Hf5AgSn3 (P63/mcm), neutral Hf-on-Sn antisite, 36-atom cell / r2SCAN / mean outward displacement of first-shell atoms from the defect site: 0.022 Å / maximum displacement of a host atom from its unrelaxed position: 0.167 Å
Co2PtNi2Al5 (P4/mmm), (110) surface, 6.0 Å film / MACE-MPA-0 (machine-learned potential) / surface energy: 1.58 J/m^2
HfSn4SSe9, phosphorus substitutional on selenium (P_Se) (site 2 of 9) in a sheet, 1 in 18 / HSE06 (remark: doubtful) / work function φ: 6.20 eV
Sc5NO5 (C2/m), (100) surface plane, 4.7 Å film / r2SCAN / mean nearest-neighbour distance: 2.115 Å / extent of the slab's atomic coordinates along the surface normal: 3.155 Å / shortest interatomic distance: 2.088 Å
RuCo5 (P-3m1) / LDA / D(E) averaged from about 0.4 eV below to about 0.4 eV above EF: 1.173 states/eV per atom / spin polarisation near the Fermi level: -26.67 % / largest local magnetic moment (spin contribution): 1.589 μ_B
Rh2AgGa2 (P4/mbm), (100) surface, 14.2 Å film / r2SCAN / surface energy: 1.78 J/m^2
Hf2Nb3TiC6 (C2/m), (100) surface, 14.3 Å film / vdW-DF-C09 (remark: doubtful) / D(E) averaged from about 0.2 eV below to about 0.2 eV above EF: 0.370 states/eV per atom
Mg2NiSi (P63/mmc), (11-20) surface plane, 4.1 Å film / PBEsol / surface energy: 1.17 J/m^2
L12 TaCo3 (Pm-3m), aluminum substitutional on tantalum (Al_Ta), 1 in 8 / r²SCAN+SOC / ΔE_sub: 0.46 eV
SnW2MoS8 (Pmm2), arsenic substitutional on sulfur (As_S) (next to 1 Mo and 2 W), 1 in 16 / rev-vdW-DF2 / D(E) averaged from about 0.4 eV below to about 0.4 eV above EF: 0.341 states/eV per atom
Ni3Zn4 (P63/m), aluminum substitutional on zinc (Al_Zn) (next to 9 Ni and 3 Zn), 1 in 16 / SG4 / D(E) averaged from about 0.4 eV below to about 0.4 eV above EF: 0.516 states/eV per atom
SbAlTe3 (P-1), Sn substituting for Sb, 1 in 6 / r2SCAN / a-axis lattice constant: 4.061 Å / length of lattice vector b: 8.196 Å / lattice constant c: 10.98 Å / ⟨dNN⟩ (dopant site, 6-fold coordination): 3.184 Å / volume change per atom: -1.075 %